First-principles data

LDA gives the HKMG stack (TiC gate, 2.1 nm HfO2, 0.5 nm SiO2 interlayer) with 2 Ta at the cap plane, 3 atom(s) missing from the O plane, 4 missing from the contact plane and 2 N present in the second plane a threshold gate voltage of 0.335 V, a base-10 logarithm of the gate leakage current density of -4.24 A/cm², a 2D carrier density in the channel of 6.20 10¹²/cm², a Φ_m,eff of 4.53 eV and an interface separation work (W_sep) of 11.6 J m⁻².